ensemble Monte Carlo (on r²SCAN's valleys corrected by HSE06) run on ZnBaOS in Cmcm, No. 63, bands: hse06, direction: fastest, kelvin: 300, field: 100, length: 50 finished: maximum drift velocity of electrons = 1.62 10⁷ cm/s, field at which electrons reach 90% of their maximum velocity = 210 kV/cm, drift velocity of electrons at 100 kV/cm = 0.77 10⁷ cm/s, mean energy of electrons at 100 kV/cm = 0.051 eV, mean velocity of electrons over their first 50 nm at 100 kV/cm = 0.74 10⁷ cm/s, electron mobility along the field by Monte Carlo = 94 cm²/(V s)
HSE06 run on ordered Sr2AgHg0.5Cd1.5V3O12 in C2/c, No. 15 finished: calculated band gap = 3.69 eV
r²SCAN, with independent particles run on ReWSi2 in P-6m2, No. 187 finished: film's extinction coefficient k at 193 nm = 2.73, film's refractive index n at 193 nm = 2.82, thickness for an optical density of 3 at 193 nm = 37 nm
r²SCAN run on BeCoFeV in F-43m, No. 216 finished: formation energy = -0.18 eV/atom
r²SCAN run on CoZnIn2 in P42/mnm finished: formation energy = -0.04 eV/atom
r²SCAN run on AgCuHgZnBr6 in C2 finished: electronic permittivity by r2SCAN = 4.49
HSE06 run on CsInTeO3Br2 in P-1, No. 2 finished: volume = 28.1 Å³/atom
r²SCAN run on Ca2Na2N in P-3m1, No. 164 finished: resistivity at 300 K of a square wire 8 nm wide in r2SCAN, with any correction for spin-orbit coupling = 14.8 μΩ cm, Drude lifetime of the electrons at 300 K in r2SCAN, with any correction for spin-orbit coupling = 49.1 fs, phonon-limited resistivity at 77 K by Ziman's formula in r2SCAN, with any correction for spin-orbit coupling = 0.95 μΩ cm, plasma energy in r2SCAN, with any correction for spin-orbit coupling = 4.06 eV, rise of the phonon-limited resistivity with temperature at 300 K in r2SCAN, with any correction for spin-orbit coupling = 0.370 % per K, ratio of the highest to the lowest resistivity by direction = 143.05
TASK run on InS in P31m, No. 157 finished: calculated band gap = 0.73 eV; vs experiment: InS (β, orthorhombic, Pnnm): band gap 2.07 eV (indirect)
r²SCAN run on Ni4ZnAl2Ge in I4/mmm finished: density = 7.53 g/cm³, energy above competing phases = 38 meV/atom, cohesive energy = 4.32 eV/atom, states at Fermi level = 0.42 per eV per atom
PBEsol run on ScSiS in P3m1, No. 156, wavelength: 633, thickness: 10 finished: least plasma energy over polarisations = 0.80 eV, ratio of the second-greatest to the greatest of the three principal plasma energies = 1, reflectance at 633 nm = 23 %, plasmonic quality −ε1/ε2 at 633 nm = 0.00, lightness L* = 56, redness a* = 3
a learned potential, on a structure that the potential relaxed and DFT didn't run on ZnSc3C2 in P63/mmc, No. 194 finished: volume by a learned potential, on a structure that it relaxed and DFT didn't = 16.10 Å³ per atom, formation energy by a learned potential, on a structure that it relaxed and DFT didn't = -0.462 eV per atom, energy above rivals by a learned potential, on a structure that it relaxed and DFT didn't = 121 meV per atom